First-principles data

We ran r2SCAN+rVV10 on a C atom (bonded to 2 H, C and Ru, and to Mo of the surface) of intact adsorbed RuCpEt(CO)2 on bare Mo(110) (coverage 0.89 per nm²) and found that its shortest bond length C-H is 1.09 Å, its longest bond length C-H is 1.17 Å, its bond length C-C is 1.52 Å, its bond length C-Ru is 2.14 Å, its bond length C-Mo (to the surface) is 2.47 Å and its height above the adsorbate-free surface's top heavy atom is 2.7 Å.
We ran r2SCAN+rVV10 on a C atom (bonded to 3 H and N; one of 2 alike) of intact adsorbed SiH3(NMe2) on Ru(0001) surface with a 1/4 ML p(2×2) oxygen adlayer in hcp hollow sites (adsorbed at a surface density of 0.99 × 10¹⁴ per cm²) (remark: at best metastable, as a reacted form is lower) and found that its shortest bond length C-H is 1.09 Å, its longest bond length C-H is 1.10 Å, its bond length C-N is 1.49 Å and its height above the adsorbate-free surface's top heavy atom is 1.9 Å.
When a C atom (bonded to 3 H and N; C-N 1.47 Å) of intact adsorbed Sn(NMe2)4 on bare a-InGaZnO4 (adsorbed at a surface density of 0.86 × 10¹⁴ per cm²) is calculated with r2SCAN+rVV10 (remark: one small patch, and a learned potential made the glass), the shortest bond length C-H is 1.09 Å, the longest bond length C-H is 1.10 Å and the height above the adsorbate-free surface's top heavy atom is 0.9 Å.
When a C atom (bonded to 3 H and N; one of 3 alike) of intact adsorbed NMe3 on clean NiAl(110) surface (adsorbed at a surface density of 1.08 × 10¹⁴ per cm²) is calculated with r2SCAN+rVV10, the shortest bond length C-H is 1.09 Å, the longest bond length C-H is 1.10 Å, the bond length C-N is 1.48 Å and the height above the adsorbate-free surface's top heavy atom is 3.0 Å.
We ran r2SCAN+rVV10 on a C atom (in C2H6HfO2; bonded to 3 H and O; C-O 1.43 Å) of the adsorbed product of the step O-H* + O-Hf(OMe)3* → (O)2Hf(OMe)2* + MeOH (earlier: Hf(OMe)4 monomer binds at O-H and loses OMe as MeOH) on hydroxylated (-111) surface of monoclinic HfO2 with 2.3 terminal and 2.3 bridging OH groups per nm² (adsorbed at a surface density of 0.76 × 10¹⁴ per cm²) (remark: the product may have lower forms) and found that its shortest bond length C-H is 1.09 Å, its longest bond length C-H is 1.10 Å and its height above the adsorbate-free surface's top heavy atom is 1.2 Å.
When a C atom (bonded to 3 H and C; one of 2 alike) of intact adsorbed acetone on bare NiSi(010), in the setting Pnma, whose b is the shortest axis (coverage 0.89 per nm²) is calculated with r2SCAN+rVV10 (remark: the thin slab distorts; the surface is metastable, as it has a lower form), the shortest bond length C-H is 1.09 Å, the longest bond length C-H is 1.10 Å, the bond length C-C is 1.52 Å and the height above the adsorbate-free surface's top heavy atom is 2.7 Å.
We ran r2SCAN+rVV10 on a C atom (bonded to 3 H and C; one of 2 alike) of intact adsorbed iPrOH on clean RuAl(110) surface (adsorbed at a surface density of 1.00 × 10¹⁴ per cm²) and found that its shortest bond length C-H is 1.09 Å, its longest bond length C-H is 1.11 Å, its bond length C-C is 1.51 Å and its height above the adsorbate-free surface's top heavy atom is 3.2 Å.
We ran r2SCAN+rVV10 on a C atom (in C8H19HfN2; bonded to 2 H, N and C; one of 3 alike) of the adsorbed product of the step O-Hf(NEt2)3* → O-Hf(NEt2)(NEtCHMe)* + HNEt2 (earlier: Hf(NEt2)4 binds at O-H and loses NEt2 as HNEt2) on α-cristobalite SiO2(101) surface with 4.9 single silanol groups per nm² (adsorbed at a surface density of 0.61 × 10¹⁴ per cm²) (remark: the product may have lower forms) and found that its shortest bond length C-H is 1.09 Å, its longest bond length C-H is 1.10 Å, its bond length C-N is 1.48 Å, its bond length C-C is 1.52 Å and its height above the adsorbate-free surface's top heavy atom is 3.0 Å.